## TaSi$_2$ deposited on CdSe(10$\bar{1}$0)
r2SCAN results
specific interfacial energy: 1.76 J/m2

## C2/m HgCdO2(11-1) on Pnma Ca2GeO4(100)
r2SCAN+rVV10 results
work of separation: 0.968 J/m2
shortest film–substrate distance: 2.23 Å
interfacial dipole shift: 1.44 eV

## F-43m AlSb(110) on Cmcm Ta3N5(001)
r2SCAN+rVV10 with HSE06 band edges results
valence band offset E$_v$(AlSb) − E$_v$(Ta$_3$N$_5$): 1.56 eV
conduction band offset E$_c$(AlSb) − E$_c$(Ta$_3$N$_5$): 0.879 eV

## Fm-3m TaC(100) on P-62m Pd2Si(10-10)
r2SCAN+rVV10 results
shortest film–substrate distance: 1.99 Å
contact potential difference Φ(TaC) − Φ(Pd$_2$Si): -0.997 eV

## Fm-3m Na2Te(110) on R3m InGaZnO4(11-20)
r2SCAN+rVV10 with HSE06 band edges results
valence band offset E$_v$(Na$_2$Te) − E$_v$(InGaZnO$_4$): 1.35 eV
conduction band offset E$_c$(Na$_2$Te) − E$_c$(InGaZnO$_4$): 1.08 eV

## Cr(110) coating on TiO$_2$(101) (rutile type)
r2SCAN+rVV10 with HSE06 band edges results
electron injection barrier: 0.357 eV

## F$_6$Li$_2$LuNa (#146)
r2SCAN results
calculated electronic band gap: 7.15 eV

## TiAl(101) coating on ZrO$_2$(001) (tetragonal zirconia type)
r2SCAN+rVV10 with HSE06 band edges results
electron injection barrier: 0.914 eV

## MgNb$_2$O$_6$(100) [Pbcn]/CaNb$_2$O$_6$(100) [Pbcn] interface
r2SCAN+rVV10 with HSE06 band edges results
valence band offset E$_v$(MgNb$_2$O$_6$) − E$_v$(CaNb$_2$O$_6$): 0.000414 eV
conduction band offset E$_c$(MgNb$_2$O$_6$) − E$_c$(CaNb$_2$O$_6$): -0.102 eV

## Fm-3m Co2FeAl(100) on Fm-3m NaBr(100)
r2SCAN+rVV10 results
remark: this method failed a lab check: work of separation
work of separation: 0.738 J/m2

## ZrCuSn (P63mc)
r2SCAN+rVV10 results
shear modulus G: 70 GPa
Young's modulus: 174 GPa

## Zr(0001) [P6$_3$/mmc] covered by LaS(100) [Fm$\bar{3}$m]
r2SCAN+rVV10 results
work of separation: 1.87 J/m2
shortest film–substrate distance: 2.66 Å
contact potential difference Φ(LaS) − Φ(Zr): -2.41 eV